Computed values

rock-salt MgO, Mn substitutional on Mg, charge +1, spin 2, about D4h symmetry, nucleus: Mg with 6 O at 2.07 to 2.11 Å, 4.24 Å from the atom with the most spin, mean of 2 alike / r2SCAN on HSE06 geometries (remark: the isotropic part lacks core polarization) / ²⁵Mg isotropic hyperfine coupling constant: -0.68 MHz / ²⁵Mg axial hyperfine parameter b (A∥ = a + 2b): -0.12 MHz
4H-SiC, complex of Si on the C site and a Mg substitutional on Si, 4H polytype, charge +1, spin 1/2, on the hexagonal site of Si and the quasi-cubic site of C, about Cs symmetry, nucleus: Mg with 6 C at 1.97 to 2.59 Å and 5 Si at 2.32 to 2.54 Å, part of the defect, 2.46 Å from the atom with the most spin / PBEsol on HSE06 geometries (remark: this charge is never the stable one; the isotropic part lacks core polarization) / ²⁵Mg isotropic hyperfine coupling constant: 0.81 MHz / ²⁵Mg axial hyperfine parameter b (A∥ = a + 2b): -0.31 MHz